Formula, System, Theory, Remark, Result
gaseous ZnCl(OAc), name: (acetato)chlorozinc, ωB97X-D3(BJ), -, Hirshfeld charge on the Zn atom 0.61 e; Hirshfeld charge on the Cl atom -0.31 e; Hirshfeld charge on the acetato ligand -0.30 e
gaseous ZnBrI⁻, "doublet, anion of: bromoiodozinc", ωB97X-D3(BJ), -, Hirshfeld charge on the Zn atom 0.02 e; Hirshfeld charge on the Br atom -0.51 e; Hirshfeld charge on the I atom -0.51 e; Hirshfeld spin population on the Zn atom 0.74; Hirshfeld spin population on the Br atom 0.12; Hirshfeld spin population on the I atom 0.15
gaseous ZnMeCl⁻, "doublet, anion of: chloro(methyl)zinc", ωB97X-D3(BJ), -, Hirshfeld charge on the Zn atom -0.04 e; Hirshfeld charge on the methyl ligand -0.41 e; Hirshfeld charge on the Cl atom -0.55 e; Hirshfeld spin population on the Zn atom 0.76; Hirshfeld spin population on the methyl ligand 0.17; Hirshfeld spin population on the Cl atom 0.07
gaseous ZnH(OEt)⁻, "doublet, anion of: ethoxohydridozinc", ωB97X-D3(BJ), the ion is at best metastable, Hirshfeld charge on the Zn atom -0.12 e; Hirshfeld charge on the lone H on the central Zn -0.26 e; Hirshfeld charge on the ethoxo ligand -0.62 e; Hirshfeld spin population on the Zn atom 0.74; Hirshfeld spin population on the lone H on the central Zn 0.10; Hirshfeld spin population on the ethoxo ligand 0.15
gaseous ZnClI⁺, "doublet, cation of: chloroiodozinc", ωB97X-D3(BJ), -, Hirshfeld charge on the Zn atom 0.63 e; Hirshfeld charge on the Cl atom -0.16 e; Hirshfeld charge on the I atom 0.53 e; Hirshfeld spin population on the Zn atom 0.03; Hirshfeld spin population on the Cl atom 0.01; Hirshfeld spin population on the I atom 0.97
gaseous ZnEt2(OH2)⁻, "doublet, in loosely held pieces, anion of: aquadiethylzinc", ωB97X-D3(BJ), the ion is at best metastable, Hirshfeld charge on the Zn atom 0.08 e; Hirshfeld spin population on the Zn atom 0.57
gaseous ZnCl(OCH2CF3)⁻, "doublet, anion of: chloro(2,2,2-trifluoroethoxo)zinc", ωB97X-D3(BJ), -, "Hirshfeld charge on the Zn atom 0.09 e; Hirshfeld charge on the Cl atom -0.49 e; Hirshfeld charge on the 2,2,2-trifluoroethoxo ligand -0.60 e; Hirshfeld spin population on the Zn atom 0.84; Hirshfeld spin population on the Cl atom 0.09; Hirshfeld spin population on the 2,2,2-trifluoroethoxo ligand 0.07"
gaseous ZnMe(NHtBu), name: (tert-butylamido)(methyl)zinc, ωB97X-D3(BJ), -, Hirshfeld charge on the Zn atom 0.48 e; Hirshfeld charge on the methyl ligand -0.22 e; Hirshfeld charge on the tert-butylamido ligand -0.26 e
gaseous Zn(NHMe), name: (methylamido)zinc, ωB97X-D3(BJ), -, Hirshfeld charge on the Zn atom 0.28 e; Hirshfeld charge on the methylamido ligand -0.28 e; Hirshfeld spin population on the Zn atom 0.83; Hirshfeld spin population on the methylamido ligand 0.17
gaseous ZnCl(dmae)⁺, "doublet, rearranged, cation of: chloro(2-dimethylaminoethoxo)zinc", ωB97X-D3(BJ), -, Hirshfeld charge on the Zn atom 0.64 e; Hirshfeld charge on the Cl atom -0.23 e; Hirshfeld spin population on the Zn atom 0.00; Hirshfeld spin population on the Cl atom 0.00
gaseous ZnMe(OPh), name: methyl(phenoxo)zinc, ωB97X-D3(BJ), -, Hirshfeld charge on the Zn atom 0.57 e; Hirshfeld charge on the methyl ligand -0.18 e; Hirshfeld charge on the phenoxo ligand -0.39 e
gaseous ZnS⁺, "doublet, cation of: zinc monosulfide", ωB97X-D3(BJ), -, Hirshfeld charge on the Zn atom 0.92 e; Hirshfeld charge on the S atom 0.08 e; Hirshfeld spin population on the Zn atom 0.04; Hirshfeld spin population on the S atom 0.96
gaseous ZnEt(NEtMe), name: ethyl(ethylmethylamido)zinc, ωB97X-D3(BJ), -, Hirshfeld charge on the Zn atom 0.48 e; Hirshfeld charge on the ethyl ligand -0.22 e; Hirshfeld charge on the ethylmethylamido ligand -0.27 e
gaseous ZnCl2(py), name: dichloro(pyridine)zinc, ωB97X-D3(BJ), -, Hirshfeld charge on the Zn atom 0.47 e; Hirshfeld charge on each Cl atom -0.35 e; Hirshfeld charge on the pyridine ligand 0.24 e
gaseous Zn(NCO)⁻, "singlet, anion of: (isocyanato)zinc", ωB97X-D3(BJ), -, Hirshfeld charge on the Zn atom -0.28 e; Hirshfeld charge on the isocyanato ligand -0.72 e
gaseous ZnH, name: zinc monohydride, ωB97X-D3(BJ), -, Hirshfeld charge on the Zn atom 0.16 e; Hirshfeld charge on the H atom -0.16 e; Hirshfeld spin population on the Zn atom 0.79; Hirshfeld spin population on the H atom 0.21
gaseous ZnH(SH)⁻, "doublet, anion of: hydrido(sulfanyl)zinc", ωB97X-D3(BJ), -, Hirshfeld charge on the Zn atom -0.22 e; Hirshfeld charge on the lone H on the central Zn -0.26 e; Hirshfeld charge on the sulfanyl ligand -0.52 e; Hirshfeld spin population on the Zn atom 0.79; Hirshfeld spin population on the lone H on the central Zn 0.10; Hirshfeld spin population on the sulfanyl ligand 0.12
gaseous Zn(OtBu), name: (tert-butoxo)zinc, ωB97X-D3(BJ), -, Hirshfeld charge on the Zn atom 0.33 e; Hirshfeld charge on the tert-butoxo ligand -0.33 e; Hirshfeld spin population on the Zn atom 0.85; Hirshfeld spin population on the tert-butoxo ligand 0.15
gaseous Zn(OH)2, name: dihydroxozinc, ωB97X-D3(BJ), -, Hirshfeld charge on the Zn atom 0.61 e; Hirshfeld charge on each hydroxo ligand -0.31 e
gaseous ZnEt2(PMe3)⁻, "doublet, in loosely held pieces, anion of: diethyl(trimethylphosphine)zinc", ωB97X-D3(BJ), the ion is at best metastable, Hirshfeld charge on the Zn atom 0.01 e; Hirshfeld spin population on the Zn atom 0.63